Calculated properties

- Mo2Nb3N5 (#187): LDA (VWN) electronic density of states near the Fermi level (within about 0.2 eV) 0.414 states/eV per atom
- ordered Co5Si0.5Ge0.5 (#44): N12 electronic density of states near the Fermi level (within about 0.4 eV) 1.321 states/eV per atom, spin polarization near the Fermi level -46.64 %, largest local spin magnetic moment μ_spin 1.237 Bohr magnetons
- Ti3GaAl2 (#65): PET-OMAD-S (machine-learned potential) (remark: without LO-TO splitting) highest Γ-point phonon frequency 324 cm⁻¹
- In2S2Se (#109): DFT (PBEsol) average volume per atom 30.5 Å^3/atom
- B3N2P (#119), under biaxial strain of +1.5% in the (110) plane: HSE06 hybrid DFT computed energy gap 2.09 eV
- CoPt (Pmma): DFT-LDA electronic density of states near the Fermi level (within about 0.2 eV) 1.077 states/eV per atom, mean magnitude of the group velocity on the Fermi surface 3.111 10⁵ m/s, spin polarization near the Fermi level -55.17 %, largest local spin magnetic moment μ_spin 1.742 Bohr magnetons; vs lab value: CoPt (CuAuI type, P4/mmm): ordered moment = 1.6 μB (for Co, atomically ordered)
- BaIrRhO6 (#149): HSE06 hybrid DFT average volume per atom 14.8 Å^3/atom
- Ba2SrCdS4 (#65): DFT (PBEsol) average volume per atom 28.1 Å^3/atom
- CaLa2Hg3 (#123): r2SCAN meta-GGA wavenumber of the lowest-lying optical phonon at the Brillouin zone centre (negative if imaginary) 41.66 cm⁻¹
- ordered Mg0.2Zn0.8Se0.4Te0.6 (#119): HISS average volume per atom 26.8 Å^3/atom
- CaZn4 (#139): DFT-LDA electronic density of states near the Fermi level (within about 0.2 eV) 0.459 states/eV per atom
- La2IrRh (#225): HSE06 hybrid DFT electronic density of states near the Fermi level (within about 0.2 eV) 0.404 states/eV per atom
- ScPd2Au (P4/mmm): rVV10 average volume per atom 17.0 Å^3/atom
- NbRu3Si2 (#123): WC electronic density of states near the Fermi level (within about 0.4 eV) 0.556 states/eV per atom
- VCdI4 (#12): vdW-DF2 net spin moment 0.50 Bohr magnetons per atom
- CaLa2ZrO6 (#146): DFT (PBEsol) compression modulus 112 GPa
- Cd3Pt4Al (I4/mmm): r2SCAN meta-GGA electronic density of states near the Fermi level (within about 0.2 eV) 0.234 states/eV per atom
- Ti3GaB (#221): HSE06 hybrid DFT (remark: without LO-TO splitting) highest Γ-point phonon frequency 749 cm⁻¹
- AgHg2InSe4 (I-42m), -3% biaxial strain in the (001) plane, other dimensions held: r2SCAN meta-GGA (remark: without LO-TO splitting) highest Γ-point phonon frequency 219 cm⁻¹
- Ba2Lu2O5 (#123), under biaxial strain of -3% in the (001) plane: r²SCAN+D4 computed energy gap 2.30 eV
- Sc6Bi2SbS3 (#12): rMS-RPBEl electronic density of states near the Fermi level (within about 0.4 eV) 0.479 states/eV per atom
- V5Ge (#65), constrained to the V5Sn lattice: r2SCAN meta-GGA computed energy gap 0.00 eV
- CdGa2Se4 (P-42m), on the lattice of ZnGa2Se4: HSE06 hybrid DFT average nearest-neighbor distance ⟨d_NN⟩ 2.437 Å, average of the 4 shortest interatomic distances from the Cd site 2.578 Å
- CaF2-type CoSi2: optB88-vdW wavenumber of the lowest-lying optical phonon at the Brillouin zone centre (negative if imaginary) 314.5 cm⁻¹
- MgGeN2O8 (#12): MVS orientationally averaged effective hole mass (harmonic average) 1.873 m0
- HfWGe2Si2 (#99): DFT (PBEsol) average volume per atom 15.3 Å^3/atom
- ordered AlP0.5Sb0.5 (#26), uniaxial strain ∥ [001]: +2.4%, transverse dimensions constant: r²SCAN+D3(BJ)-ATM E(ε) − E(0) 6.495 meV per atom, axial stress under uniaxial loading (tensile positive) 3.501 GPa
- In4GaAs2P3 (R3m): TASK m_e* 0.11 m0
- Zn3SeTe2 (#115): r2SCAN meta-GGA average volume per atom 26.6 Å^3/atom
- KRb3Sr4BiAs3 (#107): DFT (PBEsol) ΔE_f -0.74 eV atom⁻¹
- AgAlF6 (#148): SevenNet-0 (machine-learned potential) average volume per atom 13.3 Å^3/atom
- La3Y2Si2O12 (#12): HSE06 hybrid DFT computed energy gap 0.00 eV